[PBEsol ΔSCF on r2SCAN+rVV10 geometries] amorphous Si3N4 bearing 4.3 NH2 groups and 4.3 NH groups per square nanometer, C atom (in C6MoO6; bonded to O and Mo; 2.2 Å above the adsorbate-free surface's top heavy atom; one of 4 alike) of reacted Mo(CO)6 (turned into C6H2MoNO6 (with NH2 from the slab, on Si)), surface coverage 0.86 nm⁻² (remark: its lab check passed, but had no case like this; one small patch, and a learned potential made the glass; the surface is metastable, as it has a lower form; other products may be lower): C 1s core-electron binding energy (CEBE) from the adsorbate-free substrate's vacuum level on a scale anchored to one measured line = 290.74 eV
[PBEsol ΔSCF on r2SCAN+rVV10 geometries] gaseous diethyl ether (Et2O), C atom (bonded to 2 H, O and C; one of 2 alike), one molecule in free space: C 1s binding energy (referenced to the vacuum level, calibrated to one measured line) = 292.01 eV, carbon 1s core-electron binding energy shift (ΔCEBE) from C bonded to 4 H in gaseous CH4 = 1.17 eV
[r2SCAN ΔSCF on r2SCAN+rVV10 geometries] bare Si(100), with buckled dimers (p(2×2)), C atom (in C6H7; bonded to 3 H and C) of reacted Pt(MeCp)Me3 (split into C8H13Pt (on Si) and CH3 (on Si)), coverage 0.85 per nm² (remark: its lab check passed, but had no case like this; other products may be lower): C 1s core-electron binding energy (CEBE) from the adsorbate-free substrate's vacuum level on a scale anchored to one measured line = 290.11 eV
[r2SCAN ΔSCF on r2SCAN+rVV10 geometries] amorphous SiO2 surface with OH at an areal density of 4.1 nm⁻², C atom (in a molecule with no bond to the surface; bonded to H, 2 C and Hf; one of 5 alike) of intact adsorbed HfCp(NMe2)3, surface coverage 0.69 nm⁻² (remark: its lab check passed, but had no case like this; one small patch, and a learned potential made the glass; the surface is metastable, as it has a lower form; at best metastable, as a reacted form is lower): C 1s core-electron binding energy (CEBE) from the adsorbate-free substrate's vacuum level on a scale anchored to one measured line = 290.58 eV
[r2SCAN ΔSCF on r2SCAN+rVV10 geometries] bare Mo(110), C atom (in C6H5S; bonded to H and 2 C, and to 2 Mo of the surface) of reacted PhSH (split into C6H5S (on Mo) and H (on Mo)), coverage 0.89 per nm² (remark: its lab check passed, but had no case like this; other products may be lower): C 1s binding energy (referenced to the Fermi level, calibrated to one measured line) = 284.52 eV
[PBEsol ΔSCF on r2SCAN+rVV10 geometries] bare Cu(111), C atom (bonded to 3 H and N; one of 6 alike) of intact adsorbed SiH(NMe2)3, coverage 1.14 per nm² (remark: its lab check passed, but had no case like this): C 1s binding energy (referenced to the Fermi level, calibrated to one measured line) = 285.49 eV
[r2SCAN ΔSCF on r2SCAN+rVV10 geometries] hydroxylated m-ZrO2(-111) slab with 4.5 bridge-bonded OH per nm² of surface, C atom (in C2H5S; bonded to 2 H, C and S) of reacted EtSH (split into C2H5S (on Zr) and H (on O)), surface coverage 0.75 nm⁻² (remark: its lab check passed, but had no case like this; other products may be lower): C 1s core-electron binding energy (CEBE) from the adsorbate-free substrate's vacuum level on a scale anchored to one measured line = 289.63 eV
[PBEsol ΔSCF on r2SCAN+rVV10 geometries] hydroxylated α-Al2O3(0001) surface with 15.3 bridging OH groups per nm², C atom (bonded to 3 H and Al; one of 2 alike) of intact adsorbed AlMe2Cl, surface coverage 0.73 nm⁻² (remark: its lab check passed, but had no case like this): C 1s core-electron binding energy (CEBE) from the adsorbate-free substrate's vacuum level on a scale anchored to one measured line = 287.48 eV
[r2SCAN ΔSCF on r2SCAN+rVV10 geometries] hydroxyl-covered monoclinic HfO2(-111) with OH densities of 2.3 nm⁻² (terminal) and 2.3 nm⁻² (bridging), C atom (bonded to O and Co) of intact adsorbed CoCp(CO)2, surface coverage 0.76 nm⁻² (remark: its lab check passed, but had no case like this; a bond of the surface opens; less sure, as electrons probably drifted into a level that the hole pulls down): C 1s core-electron binding energy (CEBE) from the adsorbate-free substrate's vacuum level on a scale anchored to one measured line = 291.58 eV
[PBEsol ΔSCF on r2SCAN+rVV10 geometries] Ru(0001) fully covered with fcc-site H, C atom (in C4H9O; bonded to 2 H and 2 C; one of 2 alike) of reacted butanal (turned into C4H9O (with H from the slab, on Ru)), surface coverage 0.99 nm⁻² (remark: its lab check passed, but had no case like this; other products may be lower; the hole is probably overscreened in this small cell): C 1s binding energy (referenced to the Fermi level, calibrated to one measured line) = 284.66 eV
[PBEsol ΔSCF on r2SCAN+rVV10 geometries] clean (001) face of TiSi2 in the C54 structure, C atom (bonded to 3 F and C) of intact adsorbed CF3COOH, surface coverage 0.64 nm⁻² (remark: its lab check passed, but had no case like this; the thin slab distorts; the surface is metastable, as it has a lower form): C 1s binding energy (referenced to the Fermi level, calibrated to one measured line) = 292.23 eV
[RPBE ΔSCF on r2SCAN+rVV10 geometries] bare Rh(111), C atom (in CH3AlCl; bonded to 3 H and Al) of reacted AlMe2Cl (split into CH3AlCl (on Rh) and CH3 (on Rh)), coverage 1.01 per nm² (remark: its lab check passed, but had no case like this; other products may be lower): C 1s binding energy (referenced to the Fermi level, calibrated to one measured line) = 283.19 eV
[RPBE ΔSCF on r2SCAN+rVV10 geometries] gaseous triisopropoxoaluminium (Al(OiPr)3), C atom (bonded to H, O and 2 C; one of 3 alike), one molecule in free space (remark: its lab check passed, but lacked some of these elements): C 1s binding energy (referenced to the vacuum level, calibrated to one measured line) = 291.81 eV, carbon 1s core-electron binding energy shift (ΔCEBE) from C bonded to 4 H in gaseous CH4 = 0.97 eV
[PBEsol ΔSCF on r2SCAN+rVV10 geometries] pristine Ir(111), C atom (bonded to 3 H and C) of intact adsorbed EtSH, surface coverage 0.98 nm⁻² (remark: its lab check passed, but had no case like this): C 1s binding energy (referenced to the Fermi level, calibrated to one measured line) = 284.42 eV
[HSE06 ΔSCF on r2SCAN+rVV10 geometries] gaseous tert-butanethiol (tBuSH), C atom (bonded to 3 C and S), one molecule in free space: C 1s binding energy (referenced to the vacuum level, calibrated to one measured line) = 291.58 eV, carbon 1s core-electron binding energy shift (ΔCEBE) from C bonded to 4 H in gaseous CH4 = 0.74 eV
[RPBE ΔSCF on r2SCAN+rVV10 geometries] bare W(110), C atom (in CH3Al; bonded to 3 H and Al) of reacted AlMe3 (split into CH3Al (on W) and 2 × CH3 (on W)), coverage 0.88 per nm² (remark: its lab check passed, but had no case like this; other products may be lower): C 1s binding energy (referenced to the Fermi level, calibrated to one measured line) = 283.53 eV
[PBEsol ΔSCF on r2SCAN+rVV10 geometries] bare Si0.5Ge0.5(100), with buckled dimers (p(2×2)), C atom (in C2H6Al; bonded to 3 H and Al, and to Si of the surface) of reacted AlMe3 (split into C2H6Al (on Ge and Si) and CH3 (on Si)), coverage 0.82 per nm² (remark: its lab check passed, but had no case like this; one random arrangement of the alloy; other products may be lower): C 1s core-electron binding energy (CEBE) from the adsorbate-free substrate's vacuum level on a scale anchored to one measured line = 289.90 eV
[RPBE ΔSCF on r2SCAN+rVV10 geometries] bare TiN(100), C atom (in C6H18N3Sn; bonded to 3 H and N; one of 6 alike) of reacted Sn(NMe2)4 (split into C6H18N3Sn (on Ti) and C2H6N (on Ti)), coverage 0.86 per nm² (remark: its lab check passed, but had no case like this; other products may be lower; the hole is probably overscreened in this small cell): C 1s binding energy (referenced to the Fermi level, calibrated to one measured line) = 286.12 eV
[RPBE ΔSCF on r2SCAN+rVV10 geometries] gaseous 1-ethylcyclopentadiene (EtCpH), C atom (bonded to 2 H and 2 C; C-C 1.49 to 1.52 Å), one molecule in free space: C 1s binding energy (referenced to the vacuum level, calibrated to one measured line) = 290.62 eV, carbon 1s core-electron binding energy shift (ΔCEBE) from C bonded to 4 H in gaseous CH4 = -0.22 eV
[RPBE ΔSCF on r2SCAN+rVV10 geometries] clean NiSi(010) slab (Miller indices referred to the Pnma cell with b shortest), C atom (in C5H5; bonded to H and 2 C, and to Si of the surface) of reacted MgCp2 (split into C5H5Mg (on Ni) and C5H5 (on Ni and Si)), surface coverage 0.89 nm⁻² (remark: its lab check passed, but had no case like this; the thin slab distorts; the surface is metastable, as it has a lower form; other products may be lower): C 1s binding energy (referenced to the Fermi level, calibrated to one measured line) = 284.35 eV
[HSE06 ΔSCF on r2SCAN+rVV10 geometries] hydroxylated bixbyite In2O3(111) surface with 3.4 bridging OH groups per nm², C atom (in C9H24HfN3; bonded to 2 H, N and C; one of 3 alike) of the adsorbed product of the step O-H* + Hf(NEtMe)4 → O-Hf(NEtMe)3* + HNEtMe, surface coverage 0.56 nm⁻² (remark: its lab check passed, but had no case like this; the product may have lower forms): C 1s core-electron binding energy (CEBE) from the adsorbate-free substrate's vacuum level on a scale anchored to one measured line = 289.38 eV
[HSE06 ΔSCF on r2SCAN+rVV10 geometries] gaseous triethylamine (NEt3), C atom (bonded to 2 H, N and C; one of 3 alike), one molecule in free space: C 1s binding energy (referenced to the vacuum level, calibrated to one measured line) = 291.08 eV, carbon 1s core-electron binding energy shift (ΔCEBE) from C bonded to 4 H in gaseous CH4 = 0.24 eV
[HSE06 ΔSCF on r2SCAN+rVV10 geometries] gaseous diethyl sulfide (Et2S), C atom (bonded to 2 H, C and S; one of 2 alike), one molecule in free space: C 1s binding energy (referenced to the vacuum level, calibrated to one measured line) = 291.10 eV, carbon 1s core-electron binding energy shift (ΔCEBE) from C bonded to 4 H in gaseous CH4 = 0.26 eV
[PBEsol ΔSCF on r2SCAN+rVV10 geometries] gaseous (1,3-cyclohexadiene)(methylcyclopentadienyl)iridium (Ir(MeCp)(chd)), C atom (bonded to 3 H and C), one molecule in free space (remark: its lab check passed, but lacked some of these elements): C 1s binding energy (referenced to the vacuum level, calibrated to one measured line) = 290.60 eV, carbon 1s core-electron binding energy shift (ΔCEBE) from C bonded to 4 H in gaseous CH4 = -0.24 eV